Simulation summary

We ran r²SCAN on the chromium dihydride (110) surface (I4/mmm) (Cr-terminated, with 2 H beneath) and found that its work function φ is 4.44 eV.
We ran r²SCAN on the (110) surface of Ta3W (Cmmm) (ending in 2 Ta over TaW) and found that its work function φ is 3.87 eV.
We ran r²SCAN on the (100) surface of Heusler Pd2HfSn (Fm-3m) (ending in half a plane of Pd over HfSn) and found that its work function φ is 4.30 eV.
When the FeB-type CuEu (100) surface (Eu-terminated, with Cu beneath) is calculated with r²SCAN, the work function φ is 2.32 eV.
We ran r²SCAN on the Mn$_{5}$Ti$_{6}$Si (010) surface (Pmmn) (Mn$_{5}$Si-terminated, with 6 Ti beneath) and found that its work function φ is 3.52 eV.
We ran r²SCAN on the AgGeSiP$_{3}$ (100) surface (Cm) (P-terminated, with Ge beneath) and found that its work function φ is 4.96 eV.
We ran r²SCAN on the (001) surface of Ti5NbPt2 (P-4m2) (ending in Ti2Pt over Nb) and found that its work function φ is 4.25 eV.
We ran r2SCAN+rVV10 on the ZnCu$_{2}$GeTe$_{3}$S (001) surface (Cm) (terminated by half a layer of Cu, with 2 Te beneath) and found that its work function φ is 4.41 eV.
We ran r²SCAN on the Zr$_{3}$Te (110) surface (I$\bar{4}$) (Zr-terminated, with Zr and Zr beneath) and found that its work function φ is 3.21 eV.
We ran r²SCAN on the ZnPd$_{3}$Zr$_{8}$ (001) surface (P4/mmm) (Zr-terminated, with Zr, Pd, Zr, Zr, Pd, Zr, Zr and Pd beneath) and found that its work function φ is 3.66 eV.
We ran r²SCAN on the Ir$_{2}$Zr$_{3}$Y (011) surface (Pmc2$_{1}$) (terminated by half a layer of YZrIr, with ZrIr beneath) and found that its work function φ is 3.19 eV.
We ran r²SCAN on the IrNiO$_{4}$ (101) surface (I4$_{1}$md) (terminated by half a layer of Ni, with O beneath) and found that its work function φ is 5.64 eV.
We ran r²SCAN on the InPt$_{4}$Eu (111) surface (F$\bar{4}$3m) (Eu-terminated, with Pt beneath) and found that its work function φ is 3.11 eV.
When the Mg$_{2}$Sr$_{11}$Si$_{10}$ (001) surface (C2/m) (Mg-terminated, with Si beneath) is calculated with r²SCAN, the work function φ is 3.23 eV.
When the Sn$_{2}$Cd$_{2}$Sb$_{3}$P (001) surface (C2) (Cd-terminated, with Sb beneath) is calculated with r2SCAN+rVV10, the work function φ is 4.80 eV.
We ran r²SCAN on the Pt$_{2}$MgCaSi$_{2}$ (0001) surface (P$\bar{3}$m1) (terminated by half a layer of Ca, with PtSi beneath) and found that its work function φ is 1.73 eV.